Computed values

When W substitution for Si at the (011) TB in MnP-type NiSi (substituting for Si 1.5 Å from the boundary plane, one solute atom per 0.66 nm²) is calculated with r²SCAN (remark: not checked against measurements), the segregation energy relative to a substitutional site in bulk NiSi (negative = favorable segregation) is 0.00 eV.